Simulation summary

At the r2SCAN+rVV10 level, an O atom (in a molecule with no bond to the surface; bonded to C) of intact adsorbed benzaldehyde on amorphous SiO2 with 4.1 Si-CH3 groups/nm² (surface coverage 0.69 nm⁻²) (remark: one small patch, and a learned potential made the glass; at best metastable, as a reacted form is lower) shows an O–C bond length of 1.21 Å and a Δz above the uppermost heavy atom of the adsorbate-free surface of -2.1 Å.